[DFT-r2SCAN] LiO8 [C2]: lattice constant a = 7.728 Å, lattice constant b = 6.009 Å, lattice constant c = 4.966 Å, density = 2.453 g/cm³, β of the conventional cell = 127.6 °
[DFT-r2SCAN] ordered SrCd2Al0.5In0.5Si [C2], pressure: 1 GPa: lattice constant a = 6.313 Å, lattice constant b = 11.81 Å, lattice constant c = 6.299 Å, density = 5.825 g/cm³, mean distance to the nearest neighbour = 2.797 Å, shortest distance from In to its first shell of neighbours = 2.821 Å